Crystal & System & Functional & Remark & Result \\
\hline
COOH adsorbed on Co/Si-terminated CoSi(100) & - & optB88-vdW//rev-vdW-DF2 & the same calculation in rev-vdW-DF2 missed its lab check & E_form (ref. H2O(g), CH4(g), H2(g)) 0.90 eV \\
AlH2(N(CH3)3) adsorbed on Co(0001) & - & rev-vdW-DF2 & this method missed its lab check & ΔEf [Al(s), CH4(g), NH3(g), H2(g) reference] 0.11 eV \\
an interstitial N2 molecule in amorphous In-Zn oxide (In:Zn = 2:1) & at a site beside a void where it rests at charge 0 as an N2 molecule, with N bonded to Zn at 2.32 Å, and N bonded to no metal, Fermi level at the conduction band minimum, against N2 gas & HSE06 (relaxed in HSE06) & a learned potential made the glass; not checked against measurements; without dispersion; one site in one model & defect formation energy E^f[X^q] for q = 0 1.45 eV \\
CHC adsorbed on the Mo (321) facet & - & r2SCAN+rVV10//rev-vdW-DF2 & the same calculation in rev-vdW-DF2 missed its lab check & formation energy referenced to gas-phase CH4 and H2 1.26 eV \\
adsorbed Ti(CH3NCH2) on the Si termination of C49-TiSi2(021) (indexed with a < c < b) & - & rev-vdW-DF2 & this method missed its lab check & ΔEf [Ti(s), CH4(g), NH3(g), H2(g) reference] 0.55 eV \\
single N-for-O substitution in an amorphous InGaZnO4 model obtained by cooling at 3 K ps⁻¹ & Fermi level at Ec, reference states 1/2 N2 and 1/2 O2, first shell of the O site before defect formation: Ga 1.88 Å, Zn 2.02 Å, Zn 2.10 Å, In 2.29 Å & HISS & a learned potential made the glass; not checked against measurements, and a related check on crystals missed; a single hole may be bound too weakly; one site in one model & defect formation energy E^f[X^q] for q = 0 4.68 eV \\
Ta(CH3O) adsorbate on Al3Ta(110), Al-terminated & - & optB88-vdW//rev-vdW-DF2 & the same calculation in rev-vdW-DF2 missed its lab check & ΔEf [Ta(s), CH4(g), H2O(g), H2(g) reference] 1.04 eV \\
Al(N(CH3)2)(iPr-amd) adsorbed on Al-terminated θ-CuAl2(001) & iPr-amd: N,N'-diisopropylacetamidinate & r2SCAN+rVV10//rev-vdW-DF2 & the same calculation in rev-vdW-DF2 missed its lab check & ΔEf [Al(s), CH4(g), NH3(g), H2(g) reference] 6.63 eV \\
interstitial carbon near the interfaces of SiO2 on the polar basal faces of 4H-SiC & 0.6 Å into the amorphous SiO2 from interface 2, the C face, (000-1), of 4H-SiC against SiO2, bonded to 1 C + 2 O at charge +2, bonded to 1 C + 1 H + 1 O + 1 Si at charge -2, Fermi level at the VBM of 4H-SiC, against graphite & r2SCAN & one site in one model; not checked against measurements & E^f (q = +2) 1.81 eV \\
Cp adsorbed on Sc/Si-terminated ScSi(010) (axes c < a < b) & - & optB88-vdW//rev-vdW-DF2 & the same calculation in rev-vdW-DF2 missed its lab check & formation energy referenced to gas-phase CH4 and H2 3.87 eV \\
CH2C(O)CHCCHCH adsorbed on the Rh (111) facet & - & optB88-vdW//rev-vdW-DF2 & the same calculation in rev-vdW-DF2 missed its lab check & E_form (ref. CH4(g), H2O(g), H2(g)) 5.58 eV \\
Ir(C2H4)Cp adsorbed on Al/Ir-terminated IrAl(110) & - & RPBE//rev-vdW-DF2 & the same calculation in rev-vdW-DF2 missed its lab check & formation energy, ΔE_form, using solid Ir, CH4 gas and H2 gas as references 9.05 eV \\